{"formula": "diffusion of the Al self-interstitial along the coincidence interface of RuAl(110) with O-terminated α-quartz SiO2(0001)", "case": "matched at 10:6 surface cells, rotated by 0°, SiO2 strained by 1.1% and -1%", "xc": "RPBE", "remark": "the same calculation in r2SCAN missed its lab check; an idealized interface; not relaxed in its magnetic state; the defect's lowest form includes an antisite, and might come apart; a path might leave an antisite behind; the interface was relaxed in a higher electronic state", "excess migration barrier over bulk for the easiest direction [eV]": 1.33, "migration barrier in the easiest direction minus the bulk's, plus the segregation energy [eV]": -3.69}
{"formula": "a-In-Zn-O (cation ratio In:Zn = 1:5)", "case": "Zn atom (bonded to 5 O; 3.70 Å from the defect) at interstitial H (charge +1; as a hydroxyl; nearest metals Zn at 2.2 Å, Zn at 2.3 Å, Zn at 2.5 Å, Zn at 2.8 Å and Zn at 2.9 Å)", "xc": "LAK on r2SCAN geometries", "remark": "such values missed their lab check; a learned potential made the glass", "C_Q(⁶⁷Zn) [MHz]": 24.7}
{"formula": "Al(CH3CH(CH2)CH3)3 adsorbed on Al/Ni-terminated NiAl(110) precovered with 2.4 Me-amd per nm²", "case": "1.64 nm² cell, Me-amd: N,N'-dimethylacetamidinate", "xc": "RPBE//rev-vdW-DF2", "remark": "the same calculation in rev-vdW-DF2 missed its lab check on clean surfaces; it may split as it lands; an adsorbed state may be short-lived; it binds differently on the clean surface", "change in adsorption energy relative to the clean surface (positive = weaker binding) [eV]": 0.04}
{"formula": "4H-silicon carbide", "sg": "No. 186", "case": "complex of Mg incorporated on the Si sublattice and Sc incorporated on the Si sublattice (Mg(Si)–Sc(Si)), 4H polytype, charge -1, spin 1, on the hexagonal site of Si and the quasi-cubic site of Si, about C1 symmetry, nucleus: Sc with 4 C at 2.10 to 2.18 Å, part of the defect, 2.1 Å from the atom with the most spin", "xc": "r2SCAN on HSE06 geometries", "remark": "not checked against measurements; the ground state is unsure", "nuclear quadrupole coupling constant of ⁴⁵Sc [MHz]": 9.56}